First-principles data

| formula | symmetry | case | method | remark | result |
|---|---|---|---|---|---|
| trigonal YLaO3 | P3m1, No. 156 | ε_[0001] = +1%, uniaxial | DFT-PBEsol | - | strain-induced change in total energy 0.409 meV/atom; tension-positive uniaxial stress 1.029 GPa |
| trigonal Al2SrSi2 | P-3m1, No. 164 | at a pressure of 1.5 GPa | PBE+D3 | - | average volume per atom 21.7 Å^3/atom |
| Ca3Mn2O7 | Cmc21 | -1.5% uniaxial strain along [001] | DFT-PBEsol | - | magnetization M 0.50 μB/atom |
| hexagonal Co6WTa | P-6m2, No. 187 | (10-10) in-plane biaxial strain of +2%, no out-of-plane cell relaxation | MACE-MPA-0 (machine-learned potential) | - | strain-induced change in total energy 16.01 meV/atom; mean in-plane stress (negative in compression) 10.21 GPa |
| orthorhombic AlGa3As4 | Amm2, No. 38 | [100], [010] shear strain component = +6.75% | DFT-PBEsol | without LO-TO splitting | highest Γ-point phonon frequency 360 cm⁻¹ |
| cubic ScSb | Fm-3m, No. 225 | cell parameters taken from ScAs | DFT (r2SCAN) | - | density of electronic states g(E) within roughly 0.2 eV on either side of the Fermi level 0.149 states/eV per atom |
| orthorhombic GaB7N8 | Imm2, No. 44 | at a pressure of 0.5 GPa | GFN1-xTB (tight binding) | - | harmonic average of the effective mass of holes over crystal directions 1.809 m0 |
| monoclinic Cu2NiRu | Cm, No. 8 | (100) in-plane biaxial strain of +2%, no out-of-plane cell relaxation | DFT-PBE | - | density of electronic states g(E) within roughly 0.2 eV on either side of the Fermi level 1.182 states/eV per atom; mean Fermi velocity ⟨vF⟩ 2.057 10⁵ m/s; spin polarization ratio near the Fermi energy -29.10 %; maximum local spin moment 0.358 μ_B; strain-induced change in total energy 12.63 meV/atom; mean in-plane stress (negative in compression) 7.844 GPa |